First-principles data

r2SCAN+U and HSE06 gives SrMnSeO6 in P312, trigonal a frequency of the strongest IR mode of 495 cm-1, an integrated intensity of the strongest infrared absorption band of 3007 km/mol, a total IR intensity of 6337 km/mol and a highest LO frequency of the IR-active modes of 746 cm-1. DFT (r2SCAN) predicts that KLi6IrO6 in R-3m, rhombohedral has an energy above the convex hull of 0.0 meV atom⁻¹, a cohesive energy (E_coh) of 4.22 eV per atom, a mass per unit volume of 4.48 g/cm³ and an energy of formation including the spin-orbit interaction of -1.767 eV per atom.